Calculated properties

crystal, system, functional, remark, result
clean copper (110) surface, "ordered monolayer of the thiol C8H18S (R-SH → RS* + ½ H2, R = octyl)", rev-vdW-DF2, "not checked against measurements; without the metal adatoms that real thiolates bind; a thicker slab binds a little more weakly; a small difference, which magnifies errors", "incremental reaction energy per added molecule (3.72 → 4.46 nm⁻², negative if exothermic) -2.2 eV; incremental reaction energy per added molecule (4.46 → 5.58 nm⁻², negative if exothermic) -2.1 eV"
pristine (-111) facet of monoclinic-phase ZrO2, "ordered monolayer of the phosphonic acid C7H9O3P (R-PO(OH)2 → RPO3H* + H*, R = benzyl, H* on a surface anion)", BEEF-vdW on rev-vdW-DF2 geometries, "not checked against measurements; a small difference, which magnifies errors; at one density or more, a proton has passed between the heads, so the equation gives their average form; at one density or more, protons moved, so the layer isn't quite the equation's product", "incremental reaction energy per added molecule (2.25 → 4.51 nm⁻², negative if exothermic) -1.1 eV"
clean gold (111) surface, "ordered monolayer of the carboxylic acid C7H6O2 (R-COOH → RCOO* + ½ H2, R = phenyl)", rev-vdW-DF2, "not checked against measurements; without the herringbone reconstruction; a small difference, which magnifies errors", "incremental reaction energy per added molecule (3.43 → 3.92 nm⁻², negative if exothermic) -0.6 eV; incremental reaction energy per added molecule (3.92 → 4.58 nm⁻², negative if exothermic) -0.8 eV"
"hydroxylated α-Al2O3(1-102), with 4.1 terminal OH and 4.1 bridging OH per nm²", "ordered monolayer of the aminosilane C22H49NSi (O-H* + R-SiMe2(NMe2) → O-SiMe2R* + HNMe2, R = octadecyl)", optB88-vdW on rev-vdW-DF2 geometries, "not checked against measurements; a small difference, which magnifies errors", "incremental reaction energy per added molecule (2.05 → 2.74 nm⁻², negative if exothermic) -2.1 eV"
clean tantalum (110) surface, "ordered monolayer of the phosphonic acid C12H11O3P (R-PO(OH)2 → RPO3H* + ½ H2, R = biphenyl-4-yl)", BEEF-vdW on rev-vdW-DF2 geometries, "not checked against measurements; a small difference, which magnifies errors", "incremental reaction energy per added molecule (3.72 → 4.35 nm⁻², negative if exothermic) -2.5 eV"
clean NiAl(110) surface, "ordered monolayer of the thiol C11H24S (R-SH → RS* + ½ H2, R = undecyl)", r²SCAN+rVV10 on rev-vdW-DF2 geometries, "not checked against measurements; a small difference, which magnifies errors", "incremental reaction energy per added molecule (3.46 → 4.33 nm⁻², negative if exothermic) -1.8 eV"
bare Ru(0001), "ordered monolayer of the amine C18H39N (R-NH2 → RNH2*, R = octadecyl)", r²SCAN+rVV10 on rev-vdW-DF2 geometries, "not checked against measurements; a small difference, which magnifies errors", "incremental reaction energy per added molecule (3.97 → 4.54 nm⁻², negative if exothermic) -1.8 eV; incremental reaction energy per added molecule (4.54 → 5.29 nm⁻², negative if exothermic) -1.4 eV"
"bare CoSi2(111), ending in a Si-Co-Si trilayer", "ordered monolayer of the phosphonic acid C6H7O3P (R-PO(OH)2 → RPO3H* + ½ H2, R = phenyl)", BEEF-vdW on rev-vdW-DF2 geometries, "not checked against measurements; a small difference, which magnifies errors; at one density or more, a proton has passed between the heads, so the equation gives their average form; at one density or more, includes a rearrangement of the surface", "incremental reaction energy per added molecule (3.28 → 4.10 nm⁻², negative if exothermic) -2.0 eV"
uncoated rutile-phase SnO2(110), "ordered monolayer of the carboxylic acid C3H6O2 (R-COOH → RCOO* + H*, R = ethyl, H* on a surface anion)", rev-vdW-DF2, "not checked against measurements; sensitive to the slab's thickness; a small difference, which magnifies errors; at one density or more, not every molecule is bonded to the surface; at one density or more, protons moved, so the layer isn't quite the equation's product", "incremental reaction energy per added molecule (3.11 → 4.66 nm⁻², negative if exothermic) -0.9 eV"
clean nickel (111) surface, "ordered monolayer of the thiol C6HF5S (R-SH → RS* + ½ H2, R = pentafluorophenyl)", optB88-vdW on rev-vdW-DF2 geometries, "not checked against measurements; a small difference, which magnifies errors; at one density or more, a lower structure may have been missed", "incremental reaction energy per added molecule (2.75 → 3.21 nm⁻², negative if exothermic) -2.5 eV"